Within r2SCAN meta-GGA, the (31-2) surface of Sc4SeS4 [C2/m] is found to have a work function of 3.38 eV. Within r2SCAN meta-GGA, a (2 0 1) slab of orthorhombic TiW₂Si₆ [C222] is found to have a work function of 4.46 eV. Within r2SCAN meta-GGA, a (2 2 1) slab of B2 ZrCo is found to have a work function of 3.41 eV. A (2 1 0) slab of tetragonal MgSn [P4/mmm] was studied in r2SCAN meta-GGA, where its work function equals 3.90 eV. A (2 2 1) slab of orthorhombic Mg₃HfPt₄ [Pmma] was studied in r2SCAN meta-GGA, where its work function equals 4.25 eV. Within r2SCAN meta-GGA, a (0 0 1) slab of tetragonal Sc₄MgZn₅ [P4/mmm] is found to have a work function of 3.46 eV. Within r2SCAN meta-GGA, a (101̄0) slab of hexagonal TaSi₂ is found to have a work function of 4.02 eV. When TaSi2 (P6222) is measured, the work function is 4.71 eV (298 K). A (1 3 0) slab of orthorhombic Y₃CBi [Cmmm] was studied in r2SCAN+rVV10, where its work function equals 2.84 eV.